First-principles data

| Compound | Symmetry | Functional | Result |
|---|---|---|---|
| UPd2Ge2 | I4/mmm, #139 | DFT (r2SCAN) | formation energy -0.60 eV atom⁻¹ |
| CaZrCu2 | P4/mmm | DFT (r2SCAN) | mean net atomic charge of Ca from Bader analysis 1.29 e; mean net atomic charge of Zr from Bader analysis 1.34 e; mean net atomic charge of Cu from Bader analysis -1.31 e |